DFT results

[rev-vdW-DF2//r2SCAN+rVV10] otherwise clean Si0.5Ge0.5(001)-2×1, strained to the lattice of Si (−2.0%), reaction GaCl2* → GaCl* + Cl* (decomposition of an adsorbed fragment; the group's Cl moves to a surface Ge atom that is two bonds from its site, and its Ga atom bonds to a surface Si atom that is two bonds from its site) at the two atoms of one dimer (Si-GaCl2 and Si-Cl), 2.36 nm² cell (remark: r2SCAN+rVV10 missed its lab check on barriers; may be too high, as neighbouring dimers tilt alike at a saddle; one random arrangement of the alloy; other bonds change too; the saddle may be that of another motion; the surface rearranged as it relaxed): reverse activation energy = 0.60 eV
[r2SCAN on HSE06 geometries] zinc-blende GaAs (space group F-43m), interstitial Ta, charge +2, spin 3/2, about Td symmetry, nucleus: Ga with 4 As at 2.37 to 2.54 Å and 1 Ta at 2.68 Å, 2.68 Å from the atom with the most spin, mean of 4 alike (remark: the isotropic part lacks core polarization; in a test radical the isotropic part was over 25% off the all-electron value): ⁶⁹Ga isotropic hyperfine coupling = -23.9 MHz, dipolar hyperfine coupling T(⁶⁹Ga) (A∥ = A_iso + 2T) = 3.04 MHz
[ωB97M-V/SMD//B3LYP-D4] aqueous cleavage of the Si-O bond of Si(OH)3-OB(OH)3⁻ (a cluster model of borosilicate glass) by two HF, microsolvated by 3 additional H2O, c(preassociated etchant) = 1 mol/L, competing associative path, not the lowest path found (remark: this method missed its lab check): activation free energy at 25 °C (largest rise from the reactants or any earlier minimum) = 63.7 kJ/mol
[TASK on r2SCAN geometries] InGaZnO4 (R3m) with [W_Ga] = 7.7×10²⁰ cm⁻³ (6.25% of all Ga sites), Ga, Zn in separate layers, ordered array of neutral dopants, undoped-host r2SCAN cell, site point group 3m, SOC off (remark: not checked against measurements; another form is close in energy, and other methods may prefer it): Fermi level position with respect to the conduction band edge (E_F − E_c) = 0.904 eV
[ωB97M-V with measured sublimation enthalpies] the reaction Co(tmeda)Cl2(g) + 2/7 O2(g) → Co(s) + 6/7 tmeda(g) + 2/7 HCN(g) + 4/7 CO(g) + 2 HCl(g), tmeda: tetramethylethylenediamine (remark: this method missed its lab check): Δ_rH(298 K) = 1.17 eV
[rev-vdW-DF2] bare m-HfO2(001) surface, ordered monolayer of the thiol C6H5F9S (R-SH → RS* + H*, R = 1H,1H,2H,2H-perfluorohexyl, H* on a surface anion), packing density 3.79 molecules/nm², 1 per supercell (remark: this kind of calculation missed its lab check; such tilts were far too large): tilt angle of the tails relative to the surface normal = 25 degrees
[PBEsol] SrZrO3-based perovskite alloy with 1 Al on the Zr sublattice and 1 F on the O sublattice per 8 formula units, lowest-energy config. found, stress = 0, SG P1, pseudocubic a ≤ b ≤ c (remark: not checked against measurements): lattice parameter a = 4.051 Å, length of lattice vector b = 4.055 Å, unit-cell dimension c = 4.072 Å, volume per formula unit = 66.90 Å^3, average cation–anion–cation bond angle between linked octahedra = 157.1 degrees, maximum deviation of the cell angles from 90° = 0.2 degrees
[DD-r2SCAN] monoclinic gallium(III) oxide, gallium-site gold, Ga site with 6 O ligands, mean bond length 2.00 Å, net spin moment 0 μB when the charge is 0 and 1 μB when it is -1 (remark: the host also self-traps holes; such values missed their lab check): classical (Franck-Condon) emission energy for radiative hole capture at charge -1 = 2.34 eV, vertical photoionisation energy for hole release from charge state 0 = 5.23 eV